At the HSE06 hybrid DFT level, lithium- and silicon-codoped wurtzite GaN, with 2.08% and 4.17% of cation sites occupied, respectively (σ = 0, single SQS configuration, Ga45Si2LiN48) (remark: not checked against measurements) shows a static dielectric tensor component ε11 = ε22 at constant strain (3 ∥ c) of 9.33 and a static dielectric tensor component ε33 at fixed strain of 10.38.